Q: What does DFT-PBEsol give for monoclinic Co1 Ge2 Ni3 Si2 (space group Pm)?
A: The heat of formation is -0.5 eV atom⁻¹.